Crystal	Symmetry	System	Theory	Result
CaRh2GeP	I4mm	-	LAK	density of electronic states g(E) within roughly 0.4 eV on either side of the Fermi level 0.459 states/eV per atom
NbIr2Rh	P4/mmm	Ta substituting for Nb, 12.5% Ta	r²SCAN+SOC	density of electronic states g(E) within roughly 0.4 eV on either side of the Fermi level 0.431 states/eV per atom
Ta2Pd18In3Ga	I4/mmm	-	DFT (r2SCAN)	density of electronic states g(E) within roughly 0.4 eV on either side of the Fermi level 0.377 states/eV per atom; enthalpy of mixing ΔH_mix from the I4/mmm end members TaPd9Ga2 and TaPd9In2 5.218 meV atom⁻¹
TiRh2Si	I4/mmm	neutral Ti antisite on the Rh site, 32-atom cell	HSE12s	density of electronic states g(E) within roughly 0.4 eV on either side of the Fermi level 0.240 states/eV per atom